r2SCAN run on Ca2Ni in Cmcm finished: ΔHf = -0.05 eV/atom
PBEsol run on CaY3Pt8 in P3m1, neutral Y vacancy (next to 12 Pt and 4 Y), 36-atom cell finished: average DOS within approximately ±0.4 eV of the Fermi level = 0.629 states/eV per atom
r2SCAN run on Cd4HgS4Se in Cm finished: hole conductivity effective mass (directional harmonic mean) = 0.288 m_0
revPBE0 run on HgCrF₆ in R-3, rhombohedral finished: computed E_gap (HOMO-LUMO) = 3.692 eV, largest local magnetic moment (spin contribution) = 1.935 μ_B
PBEsol run on IrTe₅ in C2/m, monoclinic, (010) surface plane, 10.2 Å film finished: average DOS within approximately ±0.2 eV of the Fermi level = 0.524 states/eV per atom
r2SCAN run on chalcopyrite CuBSe₂, Ga_B, 1 in 8 finished: lattice constant a = 5.323 angstrom, c-axis length = 9.867 angstrom, doped-site bond distance d_avg, averaged over the 4 nearest neighbours = 2.377 angstrom, relative change in mean atomic volume = 3.422 %
PBEsol run on Hf₂Zr₃C₅ in C2/m, monoclinic, (100) surface plane, 14.2 Å film finished: specific surface energy = 4.00 J m-2
PBEsol run on VFe₈Pd₃ in Pmmm, orthorhombic (remark: doubtful) finished: lattice constant a = 3.677 angstrom, lattice parameter b = 3.657 angstrom, c-axis length = 10.97 angstrom, density = 9.197 g cm⁻³, average nearest-neighbor distance ⟨dNN⟩ = 2.577 angstrom, V–neighbour distance averaged over the 14 closest atoms = 2.740 angstrom